GeBiTe3 [P-1], P substituting for Ge, 1 in 6 | hybrid DFT (HSE06) | theoretical gap between filled and empty levels: 0.000 eV
CoCu₇Al₂ [Pm] | EAM (force field) | volume: 12.7 Å³ per atom
ZrCoSi [Pnma], (001) surface, 7.0 Å film | PET-OMat-S (machine-learned potential) | surface energy: 2.25 J/m²
CsLaPbF₆ [P321] | PET-MAD-S 1.6 (machine-learned potential) | volume: 17.3 Å³ per atom